DFT results

## cluster of 5 Re atoms on Mo(110), most stable isomer lying flat on the surface
r2SCAN+rVV10 results
shortest intracluster Re–Re distance: 2.48 Å
d_min to surface Mo: 2.35 Å
cluster charge by Bader (QTAIM) partitioning: -1.84 e
net spin magnetisation of the cluster by Hirshfeld partitioning: 0.0 μ_B
energy to detach the cluster from the support with its shape held frozen (positive if bound): 21.70 eV

## a 4-atom Re cluster on bare NiAl(110), lowest flat-lying form
r2SCAN+rVV10 results
shortest intracluster Re–Re distance: 2.35 Å
d_min to surface Ni: 2.44 Å
cluster charge by Bader (QTAIM) partitioning: -1.92 e
net spin magnetisation of the cluster by Hirshfeld partitioning: 0.6 μ_B
energy to detach the cluster from the support with its shape held frozen (positive if bound): 11.63 eV

## a 4-atom Re cluster on Co(0001), lowest heaped or upright form
RPBE results
shortest intracluster Re–Re distance: 2.41 Å
d_min to surface Co: 2.38 Å
cluster charge by Bader (QTAIM) partitioning: 0.17 e
net spin magnetisation of the cluster by Hirshfeld partitioning: 1.3 μ_B
energy to detach the cluster from the support with its shape held frozen (positive if bound): 9.64 eV

## a 5-atom Re cluster on bare CoSi2(111), ending in a Si-Co-Si trilayer, lowest flat-lying form
r2SCAN+rVV10 results
remark: the flat form isn't level
shortest intracluster Re–Re distance: 2.42 Å
d_min to surface Si: 2.35 Å
cluster charge by Bader (QTAIM) partitioning: -1.33 e
net spin magnetisation of the cluster by Hirshfeld partitioning: 1.1 μ_B
energy to detach the cluster from the support with its shape held frozen (positive if bound): 21.58 eV